First-principles data

an O dangling bond (backed by one Si) near the interface of SiO2 on Si0.75Ge0.25(110) strained to Si, 5.7 Å into the amorphous SiO2 from interface 1, total charge 0, reaction: O-H → bare O + H on a nearby anion
functional: HISS + transition-state theory with a kT/h prefactor
remark: one path at one site in one model; not checked against measurements
base-10 logarithm of the zero-point-corrected forward rate in s⁻¹ at 125 °C: -20.2
base-10 logarithm of the zero-point-corrected forward rate in s⁻¹ at 400 °C: -6.5

threefold-coordinated Si atom bonded to two Ge and one O close to the interface between a HfO2/SiO2 bilayer and Si0.75Ge0.25(001) epitaxially strained to Si, 0.4 Å into the Si0.75Ge0.25 from interface 4, the lower (001) face of Si0.75Ge0.25 against SiO2, total charge 0, reaction: Si-H + H2S → Si-SH + H2
functional: HSE06 + transition-state theory with a kT/h prefactor
remark: one path at one site in one model; more than one step, with one saddle converged; not checked against measurements
base-10 logarithm of the zero-point-corrected forward rate in s⁻¹ at 125 °C: -6.1
base-10 logarithm of the zero-point-corrected forward rate in s⁻¹ at 400 °C: 1.9

regular Ga–O bond near the Al2O3/Al0.25Ga0.75N(0001) interface, 0.1 Å into the amorphous Al2O3 from interface 1, the Ga face, (0001), of Al0.25Ga0.75N against Al2O3, total charge 0, reaction: Ga-O + H2 → Ga-H + H-O
functional: r2SCAN+rVV10 + transition-state theory with a kT/h prefactor
remark: one path at one site in one model; not checked against measurements
base-10 logarithm of the zero-point-corrected forward rate in s⁻¹ at 125 °C: -0.1
base-10 logarithm of the zero-point-corrected forward rate in s⁻¹ at 400 °C: 5.5
log10 of the reverse-reaction rate per second with zero-point vibrational energy correction, 125 °C: 7.1
log10 of the reverse-reaction rate per second with zero-point vibrational energy correction, 400 °C: 9.7

single oxygen vacancy near the interface between (100)-oriented orthorhombic HfO2 and the amorphous SiO2 beneath it, 5.0 Å into the amorphous SiO2 from interface 1, total charge 0, reaction: Si-Si + H2O → Si-OH + H-Si
functional: r2SCAN + transition-state theory with a kT/h prefactor
remark: one path at one site in one model; may include a change elsewhere in the stack; the start differs between HSE06 and r2SCAN; not checked against measurements
base-10 logarithm of the zero-point-corrected forward rate in s⁻¹ at 125 °C: -2.4
base-10 logarithm of the zero-point-corrected forward rate in s⁻¹ at 400 °C: 4.1

an As dangling bond (backed by two Ga and one Al) near the interface of Al2O3 on As-terminated GaAs(001), 1.0 Å into the GaAs from interface 2, the lower As-terminated (001) face of GaAs against Al2O3, total charge 0, reaction: As• + NH3 → As-NH2 + H
functional: r2SCAN+rVV10 + transition-state theory with a kT/h prefactor
remark: one path at one site in one model; the released atom ends up bonded, not free; not checked against measurements
base-10 logarithm of the zero-point-corrected forward rate in s⁻¹ at 125 °C: -2.5
base-10 logarithm of the zero-point-corrected forward rate in s⁻¹ at 400 °C: 4.0
log10 of the reverse-reaction rate per second with zero-point vibrational energy correction, 125 °C: -5.0
log10 of the reverse-reaction rate per second with zero-point vibrational energy correction, 400 °C: 2.6

a Ga dangling bond (backed by two As and one O) near the interface of Al2O3 on cation-terminated In0.5Ga0.5As(001), 0.5 Å into the In0.5Ga0.5As from interface 2, the lower cation-terminated (001) face of In0.5Ga0.5As against Al2O3, total charge 0, reaction: Ga• + H2S → Ga-SH + H
functional: RPBE + transition-state theory with a kT/h prefactor
remark: one path at one site in one model; the released atom ends up bonded, not free; not checked against measurements
base-10 logarithm of the zero-point-corrected forward rate in s⁻¹ at 125 °C: 2.8
base-10 logarithm of the zero-point-corrected forward rate in s⁻¹ at 400 °C: 7.2

O vacancy near the amorphous Al2O3/β-Ga2O3(-201) interface, 3.1 Å into the β-Ga2O3 from interface 2, total charge +1, reaction: H in the O vacancy → the vacancy + H on a nearby anion
functional: HISS + transition-state theory with a kT/h prefactor
remark: one path at one site in one model; not checked against measurements
base-10 logarithm of the zero-point-corrected forward rate in s⁻¹ at 125 °C: -19.0
base-10 logarithm of the zero-point-corrected forward rate in s⁻¹ at 400 °C: -5.7
log10 of the reverse-reaction rate per second with zero-point vibrational energy correction, 125 °C: -0.4
log10 of the reverse-reaction rate per second with zero-point vibrational energy correction, 400 °C: 5.3

vacant O site near the boundary between Al2SiO5 and GaN(0001), 0.8 Å into the amorphous Al2SiO5 from interface 1, the Ga face, (0001), of GaN against Al2SiO5, total charge +2, reaction: H in the O vacancy + H on a nearby anion → the vacancy + H2
functional: HSE06 + transition-state theory with a kT/h prefactor
remark: one path at one site in one model; the reactants have a lower arrangement; not checked against measurements
base-10 logarithm of the zero-point-corrected forward rate in s⁻¹ at 125 °C: -3.1
base-10 logarithm of the zero-point-corrected forward rate in s⁻¹ at 400 °C: 3.7

vacant N site near the boundary between Al2O3 and GaN(0001), 6.1 Å into the GaN from interface 2, the N face, (000-1), of GaN against Al2O3, total charge +2, reaction: H in the N vacancy → the vacancy + H on a nearby anion
functional: HSE06 + transition-state theory with a kT/h prefactor
remark: one path at one site in one model; not checked against measurements
base-10 logarithm of the zero-point-corrected forward rate in s⁻¹ at 125 °C: -17.1
base-10 logarithm of the zero-point-corrected forward rate in s⁻¹ at 400 °C: -4.6

regular Si-O bond near the interface of SiO2-covered polar 4H-SiC faces (model 3), 0.2 Å into the amorphous SiO2 from interface 1, the Si face, (0001), of 4H-SiC against SiO2, total charge 0, reaction: Si-O + HF → Si-F + H-O
functional: RPBE + transition-state theory with a kT/h prefactor
remark: one path at one site in one model; not checked against measurements
base-10 logarithm of the zero-point-corrected forward rate in s⁻¹ at 125 °C: 3.3
base-10 logarithm of the zero-point-corrected forward rate in s⁻¹ at 400 °C: 7.4
log10 of the reverse-reaction rate per second with zero-point vibrational energy correction, 125 °C: -8.0
log10 of the reverse-reaction rate per second with zero-point vibrational energy correction, 400 °C: 0.8

O-vacancy defect close to the Al2O3 (amorphous)/SnO(001) heterointerface, 2.7 Å into the amorphous Al2O3 from interface 1, total charge 0, reaction: the O vacancy + H2 → 2 H on its cations
functional: r2SCAN+rVV10 + transition-state theory with a kT/h prefactor
remark: one path at one site in one model; not checked against measurements
base-10 logarithm of the zero-point-corrected forward rate in s⁻¹ at 125 °C: 6.4
base-10 logarithm of the zero-point-corrected forward rate in s⁻¹ at 400 °C: 9.3

dangling-bond center As2O≡In• near the interface between Al2O3 and an In-terminated InAs(001) substrate, 0.7 Å into the InAs from interface 2, the lower cation-terminated (001) face of InAs against Al2O3, total charge 0, reaction: In• + NH3 → In-NH2 + H
functional: HISS + transition-state theory with a kT/h prefactor
remark: one path at one site in one model; the released atom ends up bonded, not free; more than one step, with one saddle converged; a carrier stays in the bands, so the reacting atoms have another charge; not checked against measurements
base-10 logarithm of the zero-point-corrected forward rate in s⁻¹ at 125 °C: -13.5
base-10 logarithm of the zero-point-corrected forward rate in s⁻¹ at 400 °C: -2.5
log10 of the reverse-reaction rate per second with zero-point vibrational energy correction, 125 °C: 0.6
log10 of the reverse-reaction rate per second with zero-point vibrational energy correction, 400 °C: 5.9

threefold-coordinated Ge atom bonded to two Ge and one O, close to the GeO2/Ge(001) interface, 0.9 Å into the Ge from interface 1, total charge 0, reaction: Ge-H + NH3 → Ge-NH2 + H2
functional: HSE06 + transition-state theory with a kT/h prefactor
remark: one path at one site in one model; the bonds that change differ from those named; an end point may not be fully relaxed; may include a change elsewhere in the stack; more than one step, with one saddle converged; the path dips below its start; not checked against measurements
base-10 logarithm of the zero-point-corrected forward rate in s⁻¹ at 125 °C: -3.1
base-10 logarithm of the zero-point-corrected forward rate in s⁻¹ at 400 °C: 3.7

N dangling bond (backed by two Si and one Al) near the interface of Si3N4 on the polar faces of Al0.25Ga0.75N, 1.2 Å into the amorphous Si3N4 from interface 1, the metal face, (0001), of Al0.25Ga0.75N against Si3N4, total charge 0, reaction: N-H → bare N + H on a nearby anion
functional: RPBE + transition-state theory with a kT/h prefactor
remark: one path at one site in one model; not checked against measurements
base-10 logarithm of the zero-point-corrected forward rate in s⁻¹ at 125 °C: 8.2
base-10 logarithm of the zero-point-corrected forward rate in s⁻¹ at 400 °C: 10.4
log10 of the reverse-reaction rate per second with zero-point vibrational energy correction, 125 °C: 7.2
log10 of the reverse-reaction rate per second with zero-point vibrational energy correction, 400 °C: 9.7

threefold-coordinated Si atom with one dangling bond and three Si neighbours, near the interface between HfSiO4 and Si(001), 0.6 Å into the Si from interface 1, the upper (001) face of Si against HfSiO4, total charge 0, reaction: Si-H + HCl → Si-Cl + H2
functional: HSE06 + transition-state theory with a kT/h prefactor
remark: one path at one site in one model; not checked against measurements
base-10 logarithm of the zero-point-corrected forward rate in s⁻¹ at 125 °C: 7.9
base-10 logarithm of the zero-point-corrected forward rate in s⁻¹ at 400 °C: 10.2
log10 of the reverse-reaction rate per second with zero-point vibrational energy correction, 125 °C: -2.4
log10 of the reverse-reaction rate per second with zero-point vibrational energy correction, 400 °C: 4.1

a Ge dangling bond (backed by two Si and one Ge) near the interface of SiO2 on relaxed Si0.25Ge0.75(001), 0.9 Å into the Si0.25Ge0.75 from interface 1, total charge 0, reaction: Ge-H + H2O → Ge-OH + H2
functional: RPBE + transition-state theory with a kT/h prefactor
remark: one path at one site in one model; an end point may not be fully relaxed; the reactants have a lower arrangement; not checked against measurements
base-10 logarithm of the zero-point-corrected forward rate in s⁻¹ at 125 °C: -6.2
base-10 logarithm of the zero-point-corrected forward rate in s⁻¹ at 400 °C: 1.8

near-interface Ge dangling bond with two Si and one Ge back-bonds at SiO2 on strain-relaxed Si0.5Ge0.5(001), 0.9 Å into the Si0.5Ge0.5 from interface 1, total charge 0, reaction: Ge-H → H in one of that atom's back bonds
functional: HSE06 + transition-state theory with a kT/h prefactor
remark: one path at one site in one model; this method missed its lab check
base-10 logarithm of the zero-point-corrected forward rate in s⁻¹ at 125 °C: -7.3
base-10 logarithm of the zero-point-corrected forward rate in s⁻¹ at 400 °C: 1.2

regular Al-O bond near the interface of Al2O3 on Si(001), 1.8 Å into the amorphous Al2O3 from interface 1, the upper (001) face of Si against Al2O3, total charge 0, reaction: Al-O + H2 → Al-H + H-O
functional: RPBE + transition-state theory with a kT/h prefactor
remark: one path at one site in one model; not checked against measurements
base-10 logarithm of the zero-point-corrected forward rate in s⁻¹ at 125 °C: -6.4
base-10 logarithm of the zero-point-corrected forward rate in s⁻¹ at 400 °C: 1.7
log10 of the reverse-reaction rate per second with zero-point vibrational energy correction, 125 °C: 7.7
log10 of the reverse-reaction rate per second with zero-point vibrational energy correction, 400 °C: 10.1

N DB with three Ga back bonds near the HfO2/(0001) GaN interface, 1.2 Å into the GaN from interface 2, the N face, (000-1), of GaN against HfO2, total charge 0, reaction: N• + H2 → N-H + H
functional: LC-ωPBE + transition-state theory with a kT/h prefactor
remark: one path at one site in one model; the released atom ends up bonded, not free; not checked against measurements
base-10 logarithm of the zero-point-corrected forward rate in s⁻¹ at 125 °C: 9.7
base-10 logarithm of the zero-point-corrected forward rate in s⁻¹ at 400 °C: 11.2

host Zr-O bond close to the interface of an amorphous ZrO2 film on amorphous Al2O3, 1.3 Å into the amorphous ZrO2 from interface 1, total charge 0, reaction: Zr-O + H2 → Zr-H + H-O
functional: HSE06 + transition-state theory with a kT/h prefactor
remark: one path at one site in one model; an end point may not be fully relaxed; more than one step, with one saddle converged; not checked against measurements
base-10 logarithm of the zero-point-corrected forward rate in s⁻¹ at 125 °C: 9.2
base-10 logarithm of the zero-point-corrected forward rate in s⁻¹ at 400 °C: 10.9

oxygen vacancy (V_O) close to the interface between amorphous Hf0.5Zr0.5O2 and amorphous SiO2, 0.3 Å into the amorphous Hf0.5Zr0.5O2 from interface 1, total charge +2, reaction: H in the O vacancy + H on a nearby anion → the vacancy + H2
functional: r2SCAN + transition-state theory with a kT/h prefactor
remark: one path at one site in one model; may include a change elsewhere in the stack; more than one step, with one saddle converged; not checked against measurements
base-10 logarithm of the zero-point-corrected forward rate in s⁻¹ at 125 °C: -11.4
base-10 logarithm of the zero-point-corrected forward rate in s⁻¹ at 400 °C: -1.2
log10 of the reverse-reaction rate per second with zero-point vibrational energy correction, 125 °C: -9.0
log10 of the reverse-reaction rate per second with zero-point vibrational energy correction, 400 °C: 0.2

an O vacancy near the interface of amorphous Al2O3 on ZnO(11-20), 5.5 Å into the ZnO from interface 1, total charge 0, reaction: the O vacancy + H2 → 2 H on its cations
functional: RPBE + transition-state theory with a kT/h prefactor
remark: one path at one site in one model; not checked against measurements
base-10 logarithm of the zero-point-corrected forward rate in s⁻¹ at 125 °C: 7.4
base-10 logarithm of the zero-point-corrected forward rate in s⁻¹ at 400 °C: 9.9
log10 of the reverse-reaction rate per second with zero-point vibrational energy correction, 125 °C: -2.7
log10 of the reverse-reaction rate per second with zero-point vibrational energy correction, 400 °C: 3.9

regular Al-O bond in the interfacial region of orthorhombic HfO2(100) on amorphous Al2O3, 1.1 Å into the amorphous Al2O3 from interface 1, total charge 0, reaction: Al-O + H2 → Al-H + H-O
functional: HISS + transition-state theory with a kT/h prefactor
remark: one path at one site in one model; an end point may not be fully relaxed; may include a change elsewhere in the stack; r2SCAN's zero-point terms may not suit the hybrids; not checked against measurements
base-10 logarithm of the zero-point-corrected forward rate in s⁻¹ at 125 °C: 4.3
base-10 logarithm of the zero-point-corrected forward rate in s⁻¹ at 400 °C: 8.0
log10 of the reverse-reaction rate per second with zero-point vibrational energy correction, 125 °C: 7.5
log10 of the reverse-reaction rate per second with zero-point vibrational energy correction, 400 °C: 9.9

a regular Sn-O bond near the interface of amorphous SiO2 on rutile SnO2(101), 0.8 Å into the rutile SnO2 from interface 1, total charge 0, reaction: Sn-O + H2 → Sn-H + H-O
functional: HSE06 + transition-state theory with a kT/h prefactor
remark: one path at one site in one model; the bonds that change differ from those named; not checked against measurements
base-10 logarithm of the zero-point-corrected forward rate in s⁻¹ at 125 °C: 5.9
base-10 logarithm of the zero-point-corrected forward rate in s⁻¹ at 400 °C: 9.0
log10 of the reverse-reaction rate per second with zero-point vibrational energy correction, 125 °C: -6.4
log10 of the reverse-reaction rate per second with zero-point vibrational energy correction, 400 °C: 1.7